formula & symmetry & system & theory & result \\
\hline
RuNiCu & P3m1 & - & r²SCAN & lattice parameter a 2.587 Å; lattice parameter c 6.225 Å \\
Ca2PtNi3 & R-3m & neutral carbon interstitial defect (C(i)), 24-atom cell, from the pure elements & GGA-PBEsol & ΔE_f 0.24 eV \\
Cd5STeSe3 & Pm & - & PET-OMat-S (machine-learned potential) & compression modulus 43 GPa \\
ordered HgSe0.5Te0.5 (110) surface & Pmn21 & 8.0 Å film & HSE & E_vac − E_VBM 5.94 eV \\